diffusion of the Si self-interstitial along the coincidence interface of Si-terminated NiSi2(111) with N-terminated TiN(111), commensurate 7:12 interface supercell, rotated 10.9°, TiN strained -2.8%/-2.8% by r2SCAN (remark: this method missed its lab check; an idealized interface; the defect's lowest form includes an antisite, and might come apart) => minimum migration barrier over directions, relative to the bulk value 0.38 eV, migration barrier in the easiest direction minus the bulk's, plus the segregation energy -3.72 eV